Simulation summary

formula & symmetry & functional & remark & energy relative to the composition-weighted average of RhBiS and RhPS in their P213 forms [meV/atom] \\
\hline
Rh4BiP3S4 & R3, #146 & PBE0 & doubtful: it includes the strain energy of another functional's geometry & 97.19 \\